* In2TeS4 (space group C2/m, no. 12): vdW-DF2 (remark: doubtful) hole effective mass (harmonic mean over directions) 0.854 m₀
* YPb2BiO6 (space group C2/m, no. 12): DFT (r2SCAN) hole effective mass (harmonic mean over directions) 1.515 m₀
* Mg4GeTe3S2 (space group Cm): LAK hole effective mass (harmonic mean over directions) 0.120 m₀
* Pb7SSe5Te (space group R3m, no. 160): DFT (r2SCAN) (remark: doubtful) hole effective mass (harmonic mean over directions) 0.141 m₀